DFT results

Bi2CdPtO6 (space group R3) | DFT-r2SCAN | electrons per atom (filled shells, Bi 6s) 1.8 | band centre from the valence band top (filled shells, Bi 6s) -9.16 eV | electrons per atom (filled shells, Bi 6p) 1.4 | band centre from the valence band top (filled shells, Bi 6p) -4.10 eV | electrons per atom (filled shells, Cd 4d) 9.9 | band centre from the valence band top (filled shells, Cd 4d) -7.56 eV
C20H6F12O12S4 (space group P-1) | r2SCAN+rVV10 | electrons per atom (filled shells, S 3p) 1.4 | band centre from the valence band top (filled shells, S 3p) -7.82 eV | electrons per atom (filled shells, F 2p) 5.0 | band centre from the valence band top (filled shells, F 2p) -7.00 eV
AgMo6S8 Chevrel phase | DFT-r2SCAN | electrons per atom (filled shells, Ag 4d) 9.8 | band centre from the Fermi level (filled shells, Ag 4d) -3.75 eV | electrons per atom (filled shells, Mo 4d) 5.2 | band centre from the Fermi level (filled shells, Mo 4d) -2.83 eV | electrons per atom (filled shells, S 3p) 4.4 | band centre from the Fermi level (filled shells, S 3p) -4.01 eV
LaPd4Zn2Al (space group R-3m) | DFT-r2SCAN | electrons per atom (filled shells, La 5d) 2.1 | band centre from the Fermi level (filled shells, La 5d) -2.11 eV | electrons per atom (filled shells, La 4f) 0.2 | band centre from the Fermi level (filled shells, La 4f) -1.93 eV | electrons per atom (filled shells, Pd 4d) 9.4 | band centre from the Fermi level (filled shells, Pd 4d) -3.44 eV
La2WO6 (space group P21/c) | DFT-r2SCAN | electrons per atom (filled shells, La 5d) 1.1 | band centre from the valence band top (filled shells, La 5d) -2.53 eV | electrons per atom (filled shells, La 4f) 0.2 | band centre from the valence band top (filled shells, La 4f) -1.51 eV | electrons per atom (filled shells, W 5d) 3.0 | band centre from the valence band top (filled shells, W 5d) -3.97 eV
Ba2AgZn6Al (space group C2/m) | DFT-r2SCAN | electrons per atom (filled shells, Al 3p) 3.7 | band centre from the Fermi level (filled shells, Al 3p) -2.60 eV
Y2Pt4InGe3 (space group P-4m2) | DFT-r2SCAN | electrons per atom (filled shells, Y 4d) 2.0 | band centre from the Fermi level (filled shells, Y 4d) -2.79 eV | electrons per atom (filled shells, Pt 5d) 9.0 | band centre from the Fermi level (filled shells, Pt 5d) -3.93 eV | electrons per atom (filled shells, In 5s) 1.1 | band centre from the Fermi level (filled shells, In 5s) -6.49 eV
NbMnRuIr (space group F-43m) | DFT-r2SCAN | electrons per atom (filled shells, Nb 4d) 4.1 | band centre from the Fermi level (filled shells, Nb 4d) -3.56 eV | electrons per atom (filled shells, Mn 3d) 5.5 | band centre from the Fermi level (filled shells, Mn 3d) -3.03 eV | electrons per atom (filled shells, Ru 4d) 7.4 | band centre from the Fermi level (filled shells, Ru 4d) -2.80 eV
Cs2U3PuO12 (space group R-3m) | r2SCAN+U | electrons per atom (filled shells, Cs 5p) 6.0 | band centre from the valence band top (filled shells, Cs 5p) -7.49 eV | electrons per atom (filled shells, U 6d) 1.7 | band centre from the valence band top (filled shells, U 6d) -3.71 eV | electrons per atom (filled shells, U 5f) 2.4 | band centre from the valence band top (filled shells, U 5f) -2.41 eV
nickel pyroarsenate (space group P1) | r2SCAN+U | electrons per atom (filled shells, O 2p) 5.0 | band centre from the valence band top (filled shells, O 2p) -3.02 eV
Pd2Bi2Te (space group Cmc21) | DFT-r2SCAN | electrons per atom (filled shells, Te 5s) 1.9 | band centre from the Fermi level (filled shells, Te 5s) -11.68 eV | electrons per atom (filled shells, Te 5p) 4.2 | band centre from the Fermi level (filled shells, Te 5p) -3.52 eV
K2TlTeS (space group P21/m) | r2SCAN+rVV10 | electrons per atom (filled shells, K 3p) 6.0 | band centre from the Fermi level (filled shells, K 3p) -14.54 eV | electrons per atom (filled shells, Tl 6s) 1.5 | band centre from the Fermi level (filled shells, Tl 6s) -6.01 eV | electrons per atom (filled shells, Tl 6p) 1.6 | electrons per atom (filled shells, Te 5s) 1.8
augelite Al2(PO4)(OH)3 | DFT-r2SCAN | electrons per atom (filled shells, O 2p) 5.1 | band centre from the valence band top (filled shells, O 2p) -2.95 eV
La2Pd5Zn2 (space group P4/mmm) | DFT-r2SCAN | electrons per atom (filled shells, Zn 3d) 9.9 | band centre from the Fermi level (filled shells, Zn 3d) -7.40 eV
C10H10N2O4 (space group P21/c) | r2SCAN+rVV10 | electrons per atom (filled shells, N 2p) 3.4 | band centre from the valence band top (filled shells, N 2p) -2.23 eV
Cs2Ag2PdBr6 (space group C2/m) | r2SCAN+rVV10 | electrons per atom (filled shells, Br 4p) 5.5 | band centre from the valence band top (filled shells, Br 4p) -2.09 eV